Calculated properties

Compound; Symmetry; Case; Theory; Remark; Calculated band gap [eV]; experimental value
TlZrS2Cl; P21/m; -; HSE06; -; 1.97; -
B33 NiTi; -; -1.5% biaxial strain in the (001) plane; r2SCAN; -; 0.00; unstrained NiTi (phase not stated): band gap = 0 eV (metallic, no gap)
monoclinic Sr3In2As4; No. 12; -; r²SCAN0; -; 1.56; -
tetragonal Ga2GeSe; No. 122; at 4 GPa; revM06; -; 2.98; -
orthorhombic Fe3PtNi2; No. 65; -; PBEsol; -; 0.00; -
orthorhombic ordered Cd0.5Zn0.5Te; No. 26; -; sX-LDA; -; 1.49; -
trigonal Cd2ZnSe2Te; No. 156; -; HSE06; -; 1.49; -
orthorhombic Rb2AuBr; No. 63; -; AM05; -; 0.61; -
triclinic MnPtS4; No. 2; -; r²SCAN+rVV10; -; 0.15; -
rhombohedral Lu2RuNi3; No. 166; -2.4% biaxial strain in the (10-10) plane; HSE06; -; 0.00; -
epsilon-tantalum nitride; No. 189; -1.6% biaxial strain in the (0001) plane; HISS+SOC; -; 0.00; unstrained TaN (ε, hexagonal, P-62m): band gap = 0 eV (a metal, no gap)
trigonal Ge2As2Te5; No. 164; -; HSE06; -; 0.51; -
trigonal ordered AlAs0.25Sb0.75; No. 156; -; HSE06; -; 0.92; -
cubic HfCuZn2; No. 216; -; WC; -; 0.00; -
orthorhombic Ti4Co3Cu; No. 47; +1.5% shear strain between [100] and [010]; r²SCAN+rVV10; doubtful; 0.00; -
trigonal ZrP2O6F2; No. 164; +2% biaxial strain in the (0001) plane; HSE06+D3(BJ); -; 5.83; -
trigonal HfNb2C3; No. 164; -; HSE06; -; 0.00; -
tetragonal Nb3Cu2; No. 139; on the lattice of V3Cu2; HSEsol; -; 0.00; -
tetragonal AgCuAl2S4; No. 82; -; PBEsol; -; 1.63; -
Ga5Al2P3Sb4; R3m; -; PBE0; -; 0.77; -
MoPt; Pmma; +2.4% shear strain between [010] and [001]; PBEsol; -; 0.00; -
ScPdNiGa; F-43m; on the lattice of TiPdNiGa; HLE17; -; 0.00; -
FePtNi2N; P4/mmm; -; PBEsol+DMFT; not the ground state; 0.00; -
monoclinic ZnN6; No. 5; -; HSE06; -; 5.01; -